DD-RSH-CAM run on cubic Y₂O₃ in Ia3̄, point defect Er_Y, Wyckoff position 24d, coordinated by 6 O at an average distance of 2.28 Å (remark: this charge state isn't settled) finished: d_NN(Er–O) at q = -2 = 2.23 Å, Er displacement from the ideal lattice site, charge state -2 = 0.25 Å
DFT-r2SCAN run on Zn-site-doped InGaZnO₄ (R3m, Hf/(Hf + Zn) = 6.25 at.%, N_Hf = 7.7×10²⁰ cm⁻³), crystal with separate Ga and Zn layers, neutral dopants in a periodic supercell, undoped r2SCAN lattice parameters, without SOC (remark: not checked against measurements) finished: number of free electrons per dopant atom = 2
r²SCAN+rVV10 run on α-cristobalite SiO₂(101) surface with 4.9 OCH₃ groups per nm², reaction SiMe3(NMe2) → SiMe3* + NMe2* (opening one of the surface's Si-O bonds; SiMe3(NMe2) = (dimethylamino)trimethylsilane), 1.63 nm² supercell (remark: this method missed its lab check on barriers; a lower path may exist) finished: transition-state energy relative to the separated reactants = 2.57 eV
r²SCAN+rVV10 run on single Pt atom on freestanding 1H-MoS₂ monolayer with two adjacent S vacancies in the top S layer, in its adsorbed configuration, reached from the upper face (remark: this method missed its lab check) finished: height relative to the layer mid-plane (negative below) = 1.81 Å
RPBE on r²SCAN+rVV10 geometries run on one V atom on a free-standing 1H-MoS₂ sheet with a MoS3 vacancy complex cut from the top side, three S neighbours of the missing Mo being absent (remark: the same calculation in r2SCAN+rVV10 missed its lab check) finished: binding energy at the global-minimum site with respect to the free atom, positive if bound = 6.25 eV, lowest-energy-site energy with respect to an adatom on the pristine monolayer = -4.23 eV
PBEsol ΔSCF on HSE06 geometries run on HfO₂/SiO₂ on strained Si₀.₇₅Ge₀.₂₅(001) with the in-plane lattice constant of Si, Si atom (bonded to 3 Si at 2.35 to 2.37 Å and 1 Ge at 2.39 Å; 7.3 Å into the Si0.75Ge0.25 from the Si0.75Ge0.25/SiO2 interface at the channel's lower face) in a stack (remark: atoms' shifts narrowly missed their lab check; one small model of the interface; the alloy is an ordered stand-in; the frozen core made Si's shifts 12% too large in test molecules) finished: core-level shift (CLS) of Si 2p from its mean binding energy at interior sites of the Si₀.₇₅Ge₀.₂₅ = 0.00 eV, initial-state Si 2p binding-energy shift with respect to the average line position in the Si₀.₇₅Ge₀.₂₅ interior = 0.00 eV, Si 2p final-state shift vs. the mean BE inside the Si₀.₇₅Ge₀.₂₅ layer = 0.00 eV
optB88-vdW//r²SCAN+rVV10 run on clean Ru(0001) surface, inhibitor layer of 1-hexyne (bound by BuCCH → C6H9* + ½ H2), 1.57 nm² supercell (remark: r2SCAN+rVV10 missed its lab check on layers' densities and losses) finished: full-layer coverage, until sites run out or further molecules gain over 2.0 eV less than the first = 6.3 molecules per nm²
DFT-r2SCAN run on amorphous InGaZnO₄ generated with a cooling rate of 270 K/ps, O atom (bonded to 2 Ga and 2 Zn; 2.70 Å from the defect) at an O vacancy (charge 0; the missing O was bonded to 1 In and 3 Zn; nearest metals In at 1.4 Å, Zn at 1.7 Å, Zn at 2.1 Å, Zn at 2.4 Å and Ga at 3.7 Å) (remark: not checked against measurements; a learned potential made the glass; with the core hole its sign may differ) finished: initial-state O 1s binding energy relative to the average for oxygen in the defect-free film = 0.22 eV, change in the atom's initial-state O 1s binding energy on introducing the defect = 0.36 eV
RPBE//r²SCAN+rVV10 run on otherwise hydrogen-terminated Si(001) 2x1 surface with rebonded SB-type steps, reaction SnH4(g) → SnH3* + H* (dissociative adsorption) at two neighbouring rebonded atoms at a step's foot (bare Si and bare Si), 4.73 nm² surface cell (remark: not checked against measurements) finished: energy of the product relative to the separated reactants = -2.35 eV
HISS run on near-interface Hf_In plus H in an a-Al₂O₃/a-In₃GaZn₂O₈ stack, within non-crystalline In₃GaZn₂O₈, 2.4 Å from interface no. 1 (remark: one site in one model; not checked against measurements) finished: ΔE_pass relative to H₂ molecules, E_F at mid-gap of a-In₃GaZn₂O₈ (negative = exothermic) = -1.95 eV
DFT-r2SCAN run on interstitial molecular O₂ in amorphous indium zinc oxide (In:Zn = 2:1) (remark: a learned potential made the glass; not checked against measurements, and a related check on crystals missed) finished: standard deviation of the defect transition level between charge states 0 and -2 across sites neighbouring voids = 0.20 eV, standard deviation of the defect transition level between charge states 0 and -1 across sites neighbouring voids = 0.27 eV, standard deviation of the defect transition level between charge states -1 and -2 across sites neighbouring voids = 0.32 eV
r²SCAN-D4//ωB97X-D3(BJ) run on gas-phase electron-impact dissociative ionization RuClBr₃ + e⁻ → Br⁺ + RuClBr₂ + 2e⁻ (remark: not checked against measurements) finished: thermochemical reaction threshold ΔE(0 K) = 14.01 eV
PBE0-D3(BJ)//ωB97X-D3(BJ) run on MoF₂⁺ + NH₂⁻ channel in the electron-impact ion-pair dissociation of gas-phase MoF₂(NH₂) (remark: not checked against measurements) finished: thermochemical reaction threshold ΔE(0 K) = 11.95 eV
CCSD(T)//PBE0-D3(BJ) run on gas-phase reaction OsCp2 + HF → OsCpF + CpH (remark: not checked against measurements; the saddle lies below the separated products; the barrier from the reactants' complex may be much higher) finished: H_TS − ΣH(separated reactants) at 298 K, one step = 207.2 kJ mol⁻¹
HSE06 ΔSCF on r²SCAN geometries run on 4H-SiC in P6₃mc, N_C-O_C associate, 4H polytype, charge +1, on the C site with 4 Si at 1.89 Å, atom: Si with 1 O at 1.83 Å, 2 C at 1.87 Å and 1 Si at 2.41 Å, 1.8 Å from the defect (remark: such values missed their lab check; the frozen core may make Si's shifts 10 to 20% too large) finished: Si 2p core-level shift relative to the same site in the perfect crystal = 1.02 eV, Si 2p core-level shift with respect to the site-averaged pristine bulk value = 1.04 eV
PBEsol (partly with r²SCAN force constants) + T-matrix and Boltzmann transport run on wurtzite AlN in P6₃mc, point defect Ti_Al, neutral charge state, 1 unpaired electron, defect concentration 1 × 10²⁰ cm⁻³, T = 300 K, RTA (remark: the same calculation in r2SCAN missed its lab check; leaves out scattering by the defect's spin or reorientation; the force constants are rough; sensitive to a small gap between the defect's levels) finished: phonon frequency at 50% thermal conductivity accumulation = 5.2 THz, cutoff phonon mean free path for 50% accumulation of κ_lat = 110 nm
r²SCAN + Boltzmann transport with a constant mean free path run on Nb₂SnC MAX phase in P6₃/mmc, r2SCAN-optimized geometry (remark: this method missed its lab check; a component's sign depends on the scattering that is assumed) finished: weak-field ordinary Hall coefficient at 295 K with the magnetic field along the a axis = -3.45 ×10⁻¹⁰ m³/C, low-field ordinary Hall coeff. (295 K, B ∥ c, n-type negative) = 0.793 ×10⁻¹⁰ m³/C, 295 K ordinary Hall coeff. (low field, avg. over directions, − for electrons, + for holes) = -2.04 ×10⁻¹⁰ m³/C
PBEsol on r²SCAN geometries run on an extra Co atom in fluorosilicate glass (SiOF) with 7% F, mean over cells' lowest sites (remark: not checked against measurements; the glass is a bond-switching model) finished: E(+/2+) - E_VBM = 1.32 eV, E(0/+) - E_VBM = 3.79 eV, E(-/0) - E_VBM = 4.30 eV
LAK on r²SCAN geometries run on a-In-Zn-O (cation ratio In:Zn = 1:2), O atom (bonded to 2 In and 1 Zn at 1.89 to 2.11 Å), sample 1, generated by quenching, no defect introduced (remark: such values missed their lab check; a learned potential made the glass) finished: ¹⁷O QCC (C_Q) = 4.44 MHz
DFT-HSE06 run on RhTe in P63/mmc, r2SCAN structure finished: ballistic-limit conductance per cross-sectional area, current crossing the (0001) plane = 0.895 ×10¹⁵ S/m², ballistic-limit conductance per cross-sectional area, current crossing the (101̄0) plane = 0.561 ×10¹⁵ S/m², ballistic-limit conductance per cross-sectional area, current crossing the (112̄0) plane = 0.578 ×10¹⁵ S/m², ballistic-limit conductance per cross-sectional area, current crossing the (101̄1) plane = 0.648 ×10¹⁵ S/m²
r²SCAN+rVV10 run on F-terminated MgO(111) (initial bridging fluorine coverage 13.1 nm⁻²) with 4.4 O per nm² exchanged for 2 F each, reaction O(surface) + F2(g) → 2 F(surface) + 1/2 O2(g), 0.92 nm² surface cell (remark: not checked against measurements; a rebuilt layer, which a real surface needn't reach) finished: mean reaction energy between zero coverage and this coverage = -4.72 eV
r²SCAN+rVV10 run on 3L MoSe₂ (AbA-BcB-CaC), stacking notation starts at the bottom, capitals mark anions (remark: not checked against measurements) finished: difference in mean electrostatic potential at the atomic sites (layer 2 minus layer 1, counted from the bottom) = -40.7 mV, Δn_e transferred upwards from layer 1 to layer 2 = 1.42 ×10¹² cm⁻², difference in mean electrostatic potential at the atomic sites (layer 3 minus layer 2, counted from the bottom) = -55.6 mV, Δn_e transferred upwards from layer 2 to layer 3 = 1.57 ×10¹² cm⁻²
HSE06//r²SCAN+rVV10 run on initially bare wurtzite ZnO(10-10), after adsorbing 6.0 HF per nm², removal of one surface atom as ZnF2(g), 1.34 nm² cell (remark: not checked against measurements; a rebuilt layer, which a real surface needn't reach; an upper bound) finished: ΔE_rem (minimum over sites found, any ligands supplied by the surface) = 3.00 eV
DFT (LDA) run on wurtzite GaN with Sb on 8.33% of the cation sites, stress-free, one quasi-random Ga44Sb4N48 cell, uniform polarization reversal through the layered hexagonal structure (remark: not checked against measurements) finished: energy difference between the reversed and initial states at fixed dopant positions = 3.4 meV per formula unit, c-axis spontaneous polarization, half the polarization change on switching = 133.4 μC cm⁻²
r²SCAN-D4/SMD//B3LYP-D4 run on Si–Si bond oxidation in Si(OH)₃-SiH₃ (Si cluster model) by aqueous HO₂⁻, 1 further explicit water, etchant at 1 mol/L, multistep oxidation (remark: this method missed its lab check; with so few waters the separated reactants lie too high, so the etchant seems too reactive) finished: Δ‡G at 25 °C (greatest increase from the reactants or any preceding local minimum) = 23.4 kJ mol⁻¹, base-10 logarithm of the per-bond Eyring rate in s⁻¹ at 25 °C and an etchant concentration of 1 mol L⁻¹ = 8.7
r²SCAN ΔSCF on r²SCAN+rVV10 geometries run on hydroxylated α-Al2O3(0001), with 15.3 bridging OH per nm², O atom (bonded to C and Hf; one of 4 alike) of intact adsorbed Hf(OiPr)4, coverage 0.73 per nm² (remark: not checked against measurements) finished: core-level O 1s binding-energy shift (relative to O bonded to C and Hf in gaseous Hf(OiPr)4) = -0.76 eV, initial-state part of the O 1s shift (relative to O bonded to C and Hf in gaseous Hf(OiPr)4) = 0.02 eV, final-state (screening) part of the O 1s shift (relative to O bonded to C and Hf in gaseous Hf(OiPr)4) = -0.78 eV
LAK on r²SCAN geometries run on amorphous InGaZnO_x (In/Ga/Zn molar ratio 4/1/1), In atom (bonded to 5 O; 3.70 Å from the defect) at interstitial H (charge -1; as a hydroxyl; nearest metals Ga at 2.5 Å, In at 2.6 Å, In at 2.7 Å, Ga at 2.8 Å and In at 3.1 Å) (remark: such values missed their lab check, which had only other elements; a learned potential made the glass; metals trap two of the electrons, and in HSE06 such forms are almost never as stable as charge +1; includes a lasting rearrangement of the glass) finished: nuclear quadrupole interaction constant C_Q(¹¹⁵In) = 359 MHz
rev-vdW-DF2 on r²SCAN+rVV10 geometries run on Cd single atom on divacancy-defective freestanding h-BN monolayer (remark: the same calculation in r2SCAN+rVV10 missed its lab check) finished: binding energy at the global-minimum site with respect to the free atom, positive if bound = 3.30 eV, transition-state energy relative to the isolated atom, for passage through the sheet = -3.25 eV, lowest-energy-site energy with respect to an adatom on the pristine monolayer = -3.16 eV, transition-state energy for passing through the sheet, relative to an adatom on the pristine sheet = -3.12 eV
ωB97M-V//ωB97X-D3(BJ) run on the gas-phase dissociation TiCp2Me → TiCpMe + Cp (remark: not checked against measurements) finished: bond dissociation energy at 0 K = 3.90 eV
r²SCAN+rVV10 run on GaN (wurtzite), Li content 4.17% and Nb content 4.17% of cation sites, zero stress, one Ga₄₄Li₂Nb₂N₄₈ special quasirandom structure (SQS) finished: volumetric mass density = 5.963 g/cm3, effective polar phonon frequency perpendicular to c = 537 cm-1, effective polar phonon frequency along c = 505 cm-1
DFT-PBEsol run on 6H-CaAlSi, r2SCAN-optimized geometry finished: (ρ₀λ)_a, constant mean free path = 17.0 ×10⁻¹⁶ Ω m², resistivity–mean free path product for transport along c, constant-λ approximation = 41.2 ×10⁻¹⁶ Ω m², resistivity scaling figure of merit ρλ (constant-λ approximation, from orientation-averaged σ) = 21.2 ×10⁻¹⁶ Ω m²
RPBE//rev-vdW-DF2 run on BF₂ adsorbed on the W (110) facet (remark: the same calculation in rev-vdW-DF2 missed its lab check) finished: reaction energy to form it from the gases HF, BH₃ and H₂ = -2.78 eV